Simulation summary

## α-aluminum(III) oxide in R-3c, La dopant on an Al site paired with a Mg dopant on an Al site, charge 0, spin 1/2, about C1 symmetry, nucleus: La with 10 O at 2.14 to 3.01 Å, part of the defect, 4.1 Å from the atom with the most spin
PBEsol on HSE06 geometries results
remark: the isotropic part lacks core polarization
isotropic part of the ¹³⁹La hyperfine tensor: 3.10 MHz
anisotropic HF constant b of ¹³⁹La (defined by A∥ = a + 2b): 73.3 MHz

## trigonal tantalum heminitride (Ta2N) in P-3m1, unsupported nanowire of diameter 0.46 nm with its axis along [0001], made, 6 atoms per repeat, as Ta4N2, 300 K, current along the wire
RPBE on rescaled r²SCAN geometries results
remark: not checked against measurements
G_ball: 1.59 G₀
ballistic Landauer conductance per cross-sectional area G/A: 0.741 ×10¹⁵ S/m²
ratio of ballistic conductance per cross-sectional area to that of the bulk: 0.830
bulk-normalized conductivity (CRTA, same τ as bulk): 0.533
majority-spin ballistic conductance fraction G_maj/(G_maj + G_min): 69 %

## 4H-carborundum, Cd dopant on a Si site, 4H polytype, charge -1, spin 1/2, on the hexagonal site of Si, about C1 symmetry, nucleus: Si with 4 C at 1.85 to 1.89 Å, 1.85 Å from the atom with the most spin
r²SCAN on HSE06 geometries results
∫(ρ↑ − ρ↓) dV over the atom's Voronoi cell: 0.006 electrons

## low-cristobalite SiO2 (101) facet terminated by single silanols at 4.9/nm², C atom (in CHO2Ru; bonded to H and 2 O) of the adsorbed product of the step O-Ru(C5H5)* + HCOOH → O-Ru(O2CH)* + CpH (earlier: RuCp2 binds at O-H and loses Cp as CpH), coverage 0.61 per nm²
r²SCAN+rVV10 results
remark: the product may have lower forms
carbon–hydrogen bond length: 1.09 Å
d_min(C–O): 1.26 Å
longest C–O bond length: 1.28 Å
vertical position with respect to the top non-H surface atom prior to adsorption: 1.7 Å

## GaAlAs2 (P-4m2) with S on 6.25% of the As sites (1.4×10²¹ cm⁻³), ordered alloy, periodic array of neutral dopants, at the undoped r2SCAN lattice, no spin-orbit coupling
HSE06 on r²SCAN geometries results
remark: this method missed its lab check
computed bandgap shift of the undoped host with the same number of added electrons and a uniform compensating background: -0.018 eV

## a-HfO2 functionalized with OH at 6.7 groups/nm², surface Hf atom (bonded to 6 O, and to F of the adsorbate; 3.1 Å below the adsorbate-free surface's top heavy atom) beside intact adsorbed CF2, coverage 0.84 per nm²
HSE06 ΔSCF on r²SCAN+rVV10 geometries results
remark: its lab check passed, but had no case like this; one small patch, and a learned potential made the glass; partly dissociated, with a bond stretched by over 18%; its calibration, in a metal, may not carry over; at best metastable, as a reacted form is lower; a bond of the surface opens; less sure for a transition metal in a compound
Hf 4f7/2 core-level binding energy (CLBE, from the surface's pre-adsorption vacuum level, aligned to one measured peak): 20.97 eV

## a-InGaZnO4 functionalized with OH at 6.9 groups/nm², surface O atom (bonded to H and Ga, and to Mo of the adsorbate; donating an H bond to O; 1.4 Å below the adsorbate-free surface's top heavy atom) beside the adsorbed product of the step O-MoF5* + H2O → O-MoF4(OH)* + HF (earlier: MoF6 binds at O-H and loses F as HF), coverage 0.86 per nm²
r²SCAN ΔSCF on r²SCAN+rVV10 geometries results
remark: its lab check passed, but had no case like this; one small patch, and a learned potential made the glass; the surface is metastable, as it has a lower form; the product may have lower forms
O 1s core-level binding energy (CLBE, from the surface's pre-adsorption vacuum level, aligned to one measured peak): 536.80 eV
O 1s chemical shift referenced to the substrate's own O 1s line: 2.25 eV
O 1s CLS in the initial-state approximation, relative to the substrate peak: 1.37 eV
final-state contribution to the O 1s core-level shift relative to the substrate peak: 0.88 eV

## polar orthorhombic (Pca21) HfO2 with Y on 6.25% of the cation sites and compensating vacancies on 1.56% of the O sites, clamped to the polar phase's (001) plane at 0% biaxial strain, in its own lowest orientation, one quasi-random Hf30Y2O63 cell
DFT (r2SCAN) results
remark: not checked against measurements
shortest axis of the pseudocubic unit cell: 5.046 Å
second-longest pseudocubic lattice parameter: 5.089 Å
longest pseudocubic lattice parameter: 5.261 Å

## indium zinc oxide (amorphous, 1 In per 3 Zn), O atom (bonded to 4 Zn at 1.91 to 2.03 Å), defect-free, quenched sample 5
r²SCAN with semicore states results
remark: such values missed their lab check; a learned potential made the glass
nuclear quadrupole coupling constant C_Q of ¹⁷O: 1.12 MHz

## Ta in Im-3m, randomly placed Sn atoms on Ta sites, 3.0 per 100 lattice sites
LDA on PBEsol geometries results
density of states at the Fermi level: 1.2 states/(eV atom)

## CCCHCHCHCH ring adsorbed on Pt(111)
r²SCAN+rVV10//rev-vdW-DF2 results
remark: the same calculation in rev-vdW-DF2 missed its lab check
formation energy referenced to gas-phase CH4 and H2: 6.85 eV

## Si–N bond cleavage in Si(CH3)2(NH2)-NHSiH3 (a cluster model of SiCN) by H2F3⁻ in aqueous solution, 3 further explicit waters, etchant at 1 mol/L, an alternative to the lowest path found, associative path
r²SCAN-D4/SMD//B3LYP-D4 results
remark: this method missed its lab check; ωB97M-V's Si-N barriers are far below those from measured etch rates
Δ‡G at 25 °C (greatest increase from the reactants or any preceding local minimum): 50.3 kJ/mol

## bare GaN(10-10) surface, ordered monolayer of the thiol C11H24OS (R-SH → RS* + H*, R = 11-hydroxyundecyl, H* on a surface anion), 4.06 molecules per nm², 2 per cell
BEEF-vdW on rev-vdW-DF2 geometries results
remark: not checked against measurements
monolayer formation energy per molecule from the uncoated substrate and the vapor (negative values favorable): -3.19 eV

## a free-standing (110) film of 6 cation layers cut from rutile (P42/mnm) TiO2, 2×1 cell, bare, doped with 1 Be for Ti and 1 O vacancy per 38 Å² cell, dopants in the outermost cation layer
one-shot HSE06 on r²SCAN+rVV10 orbitals and geometries results
remark: not checked against measurements; the k-mesh can miss a band edge
dopant-side surface ionization potential: 8.42 eV
ionisation energy of the far face: 8.32 eV

## amorphous Ga-Zn oxide (Ga:Zn = 1:1), Ga atom (neighbours O at 1.83, 1.85, 1.85 and 1.92 Å; nearest metal Zn at 2.71 Å; 7.12 Å from the defect) at an O vacancy holding one H (charge 0; as H on metal; the missing O was bonded to 2 Ga and 1 Zn; nearest metals Ga at 1.9 Å, Ga at 2.0 Å, Zn at 3.4 Å, Ga at 3.7 Å and Ga at 3.7 Å)
DFT (r2SCAN) results
remark: not checked against measurements; a learned potential made the glass; this method's Ga and In couplings were 30 to 70% too small in two measured radicals; the isotropic part lacks core polarization; this form is never the stable one in HSE06
isotropic average Tr(A)/3 of the ⁶⁹Ga hyperfine tensor: 33.9 MHz
smallest-magnitude ⁶⁹Ga A-tensor principal value: 32.1 MHz
principal value of A(⁶⁹Ga) with the second-largest magnitude: 32.6 MHz
gallium-69 principal hyperfine parameter A of largest magnitude: 37.0 MHz

## Si monovacancy in the vicinity of the Si0.75Ge0.25(110)/SiO2 interface with Si0.75Ge0.25 biaxially strained to the Si lattice parameter, 0.8 Å into the Si0.75Ge0.25 from interface 1, at a site bonded to 1 O + 3 Si
hybrid DFT (HSE06) results
remark: one site in one model; a charge may be bound only by the small cell
net magnetic moment (spin only) in charge state 0: 0.00 μB
shortest O-Si internuclear distance across the vacancy with the defect in charge state 0: 1.62 Å